Computed values

r2SCAN meta-GGA predicts that an O atom (bonded to 4 Zn; 2.82 Å from the defect) at an O vacancy (charge +2; the missing O was bonded to 4 Zn; nearest metals Zn at 1.6 Å, Zn at 1.9 Å, Zn at 2.2 Å, Zn at 2.5 Å and Zn at 3.1 Å) in amorphous Ga-Zn mixed oxide with a molar Ga-to-Zn ratio of 1:5 (remark: such values missed their lab check; a learned potential made the glass; includes a lasting rearrangement of the glass) has a ¹⁷O C_Q of 3.40 MHz and an asymmetry ηQ of the quadrupole coupling tensor of 0.77.